First-principles data

Formula & Case & Functional & Magnetic moment within the TiH's atomic spheres (at 8.8 fs) [μB] & Magnetic moment within the TiH's atomic spheres (at 19.3 fs) [μB] & Magnetic moment within the TiH's atomic spheres (at 29.8 fs) [μB] & Magnetic moment within the TiH's atomic spheres (at 43.3 fs) [μB] & Magnetic moment within the TiH's atomic spheres (at 62.8 fs) [μB] & Magnetic moment within the TiH's atomic spheres (at 88.3 fs) [μB] \\
\hline
initially clean TiN(100) with 1.4 H atoms added per nm² & recoil ejection of TiH from the surface, kick along the outward normal to the group TiH as a whole, which has 5 Ti-N bonds to the surface and whose Ti lies 1.75 Å below the highest atom, 0.71 nm² cell at 0 K, one trajectory after a recoil of 8.95 eV & r²SCAN molecular dynamics & 0.00 & 0.76 & 1.27 & 1.59 & 1.97 & 2.04 \\